Computed values

According to SevenNet-0 (machine-learned potential), TaSiC2 (space group P63mc) has a G$_H$ of 71.04 GPa, an E$_{VRH}$ of 190.3 GPa, a single-crystal elastic constant C11 of 306.1 GPa, a single-crystal elastic constant C12 of 137.5 GPa, a single-crystal elastic constant C13 of 143.8 GPa and a single-crystal elastic constant C33 of 320.9 GPa.